Computed values

Task: estimate the r2SCAN meta-GGA result for Mg₃BeH₄F₄ [C2] (remark: doubtful: the cell and its end members may not have kept one structure).
Answer: mixing enthalpy with respect to I212121 BeHF and I212121 MgHF 2.431 meV/atom